DFT results

We ran r²SCAN on ZrGe2Si3N8 (Pm, no. 6) and found that its avg. NN distance at the Zr site (4 neighbors) is 2.017 Å.